Simulation summary

crystal, space group, system, functional, remark, result
rutile GeO2, -, "Hg_Ge, charge -1, spin 1/2, about D2h symmetry, nucleus: Ge with 6 O at 1.78 to 1.93 Å, 3.5 Å from the atom with the most spin, mean of 4 alike", DD-PBE0 on HSE06 geometries, -, germanium-73 quadrupole coupling constant (QCC) 44.9 MHz; local spin population from Voronoi analysis 0.000 electrons
wurtzite GaN, P63mc, "Ge on Ga's site next to Mn on Ga's site, charge 0, spin 5/2, about C1 symmetry, nucleus: Ge with 4 N at 1.83 to 1.89 Å, part of the defect, 3.21 Å from the atom with the most spin", hybrid DFT (HSE06), -, germanium-73 quadrupole coupling constant (QCC) 17.1 MHz; EFG asymmetry (Vxx − Vyy)/Vzz 0.28; local spin population from Voronoi analysis 0.011 electrons; s contribution to the site's PAW-sphere spin magnetisation 0.002 electrons; atomic p spin population ρp (PAW sphere) 0.003 electrons; Nd↑ − Nd↓ in the atom's PAW sphere 0.002 electrons
alpha-Al2O3, R-3c, "nearest-neighbor Ge_Al–Ca_Al pair, charge -1, spin 1/2, about C3 symmetry, nucleus: Ge with 6 O at 2.02 to 2.05 Å, part of the defect and with the most spin", PBEsol on HSE06 geometries, this charge is never the stable one, germanium-73 quadrupole coupling constant (QCC) 3.23 MHz; local spin population from Voronoi analysis 0.370 electrons
AlN, -, "nearest-neighbor Ge_Al–Ge_Al pair, charge +1, spin 1/2, about Cs symmetry, nucleus: Ge with 4 N at 1.94 to 2.20 Å, part of the defect and with the most spin", DD-PBE0 on HSE06 geometries, this charge is never the stable one, germanium-73 quadrupole coupling constant (QCC) 12.5 MHz; local spin population from Voronoi analysis 0.297 electrons
monoclinic ZrO2, P2_1/c, "nearest-neighbor Ge_Zr–Ge_Zr pair, charge -1, spin 1/2, about C1 symmetry, nucleus: Ge with 5 O at 1.85 to 1.97 Å, part of the defect, 4.15 Å from the atom with the most spin", hybrid DFT (HSE06), this charge is never the stable one, germanium-73 quadrupole coupling constant (QCC) -26.8 MHz; EFG asymmetry (Vxx − Vyy)/Vzz 0.84; local spin population from Voronoi analysis 0.001 electrons; s contribution to the site's PAW-sphere spin magnetisation 0.001 electrons